Computed values

| Crystal | Space group | System | Functional | Remark | Result |
|---|---|---|---|---|---|
| yttrium aluminum oxide YAl3O6 | #15 | at a temperature of 600 K | r²SCAN | - | cubic forces at classical thermal displacements percent of harmonic 18; four phonon percent of heat carrying phonons scattering 7; tunnelling percent of conductivity 23 |
| yttrium hafnium fluoride YHfF7 | #4 | - | r²SCAN | signs depend on the cell's orientation | second-harmonic coefficient (d14) -0.03 pm/V; second-harmonic coefficient (d23) -0.02 pm/V; second-harmonic coefficient (d22) -0.02 pm/V; second-harmonic coefficient (d16) 0.00 pm/V |
| copper chromium sulfide Cu2CrS4 | #121 | - | r2SCAN and r2SCAN+rVV10 | signs depend on the cell's orientation | electrons' part of the Pockels coefficient (r41) -6.05 pm/V; electrons' part of the Pockels coefficient (r63) -4.18 pm/V |
| ZnInON | #26 | - | r2SCAN + spin-orbit coupling | The undoped crystal's own electrons and holes change the coefficient by 10 μV/K or more up to 10¹⁸ per cm³ at 300 K, up to 10¹⁹ at 600 K and up to 10²⁰ at 900 K, and the second set's often at heavier doping and lower temperature too. Those values, of which some even have their sign reversed, hang on the gap, and on giving electrons and holes the same relaxation time. r2SCAN usually makes a gap too narrow. HSE06 gives these bands a gap of 1.10 eV | undoped Seebeck coefficient (a, 300 K) -116 μV/K; undoped Seebeck coefficient (a, 600 K) -22 μV/K; undoped Seebeck coefficient (a, 900 K) 5 μV/K; undoped Seebeck coefficient (b, 300 K) -299 μV/K; undoped Seebeck coefficient (b, 600 K) -176 μV/K; undoped Seebeck coefficient (b, 900 K) -145 μV/K |
| MgBeSi2P4 | #82 | hole-type charge carriers | r2SCAN + spin-orbit coupling | - | Seebeck coefficient at 900 K (doping 1e+18 per cm³) 768 μV/K; Seebeck coefficient at 900 K (doping 1e+19 per cm³) 570 μV/K; Seebeck coefficient at 900 K (doping 1e+20 per cm³) 373 μV/K; Seebeck coefficient at 900 K (doping 1e+21 per cm³) 187 μV/K |
| barium tetrafluoroborate | #12 | hole-type charge carriers | r2SCAN + spin-orbit coupling | The holes are so heavy that they may hop rather than move in bands, which the calculation assumes | Seebeck coefficient at 600 K (doping 1e+18 per cm³) 879 μV/K; Seebeck coefficient at 600 K (doping 1e+19 per cm³) 680 μV/K; Seebeck coefficient at 600 K (doping 1e+20 per cm³) 482 μV/K; Seebeck coefficient at 600 K (doping 1e+21 per cm³) 286 μV/K |
| Mn2PdO6 | P-31m | - | r2SCAN+U+rVV10 | - | isochoric specific heat at 298 K 0.496 J/(g K) |
| strontium silver fluoride SrAg2F8 | #97 | n-type conduction | HSE06 + spin-orbit coupling | - | Seebeck coefficient at 300 K (doping 1e+18 per cm³) -719 μV/K; Seebeck coefficient at 300 K (doping 1e+19 per cm³) -520 μV/K; Seebeck coefficient at 300 K (doping 1e+20 per cm³) -323 μV/K; Seebeck coefficient at 300 K (doping 1e+21 per cm³) -134 μV/K |
| Ca4SbPO | #107 | - | r²SCAN | - | electronic permittivity 7.01; ionic permittivity 12.9; refractive index 2.65; birefringence 0.074; reflectance below the gap 0.204; electronic polarisability 26.6 Å³ per formula unit |
| La4Ge3 | I-43d | - | r²SCAN | - | mean phonon frequency (La) 92 cm-1; mean phonon frequency (Ge) 125 cm-1 |
| iron titanium sulfide FeTi3S6 | #163 | - | r²SCAN | - | rms displacement at 298 K (Fe, c) 0.101 Å; rms displacement at 298 K (Fe, perpendicular to c) 0.166 Å; rms displacement at 298 K (Ti, c) 0.080 Å; rms displacement at 298 K (Ti, perpendicular to c) 0.095 Å; rms displacement at 298 K (S, c) 0.086 Å; rms displacement at 298 K (S, perpendicular to c) 0.082 Å |
| Ba4Bi3SbO12 | C2/m | holes | r2SCAN + spin-orbit coupling | The undoped crystal's own electrons and holes change the coefficient by 10 μV/K or more up to 10¹⁸ per cm³ at 900 K, and the second set's often at heavier doping and lower temperature too. Those values hang on the gap, and on giving electrons and holes the same relaxation time. r2SCAN usually makes a gap too narrow. HSE06 gives these bands a gap of 1.33 eV | Seebeck coefficient at 900 K (doping 1e+18 per cm³) 348 μV/K; Seebeck coefficient at 900 K (doping 1e+19 per cm³) 518 μV/K; Seebeck coefficient at 900 K (doping 1e+20 per cm³) 329 μV/K; Seebeck coefficient at 900 K (doping 1e+21 per cm³) 130 μV/K |